Computed values

LAK on r2SCAN+rVV10 geometries gives O-doped 2H-MoTe2 (P63/mmc, 6.25% of Te sites substituted, 1.6×10²¹ cm⁻³) (layered crystal in bulk form, neutral dopant superlattice, r2SCAN+rVV10 cell parameters of the undoped host, SOC excluded) (remark: not checked against measurements) a calculated centre of gravity of the impurity band in the band gap above the top of the valence band of 0.59 eV, a calculated in-gap impurity band minimum (energy above the VBM) of 0.29 eV, a calculated maximum energy of the in-gap impurity band (IB), referenced to E_v of 0.76 eV, an electron filling of the in-gap dopant band of 0.0 %, an in-gap IB weight on O of 0.0 % and a weight of the in-gap impurity band on the neighbors of O of 77 %.
TASK on r2SCAN geometries predicts that ZnO:Ta (P63mc, [Ta] = 2.6×10²¹ cm⁻³, 6.25% of Zn sites) (periodic array of neutral dopants, undoped r2SCAN lattice, site symmetry 1, no SOC) (remark: not checked against measurements; the host is distorted throughout the cell; another form is close in energy, and other methods may prefer it; its carriers are neither clearly free nor bound) has a calculated centre of gravity of the impurity band in the band gap above the top of the valence band of 1.75 eV, a calculated in-gap impurity band minimum (energy above the VBM) of 1.02 eV, a calculated maximum energy of the in-gap impurity band (IB), referenced to E_v of 2.00 eV, an electron filling of the in-gap dopant band of 100 %, an in-gap IB weight on Ta of 4 % and a weight of the in-gap impurity band on the neighbors of Ta of 2 %.